Simulation summary

Calculations on BaSr5S6 [No. 12] with r²SCAN+rVV10 yield a specific heat at constant volume at 298 K of 0.369 J/(g K).

Calculations on Rb4Mg3H10 [No. 64] with r2SCAN meta-GGA yield a specific heat at constant volume at 298 K of 0.592 J/(g K).

Calculations on Ca2GeBr6 [No. 162] with r²SCAN+rVV10 yield a specific heat at constant volume at 298 K of 0.344 J/(g K).

Calculations on Na2CaVO(PO4)2 [No. 62] with r²SCAN+U yield a specific heat at constant volume at 298 K of 0.754 J/(g K).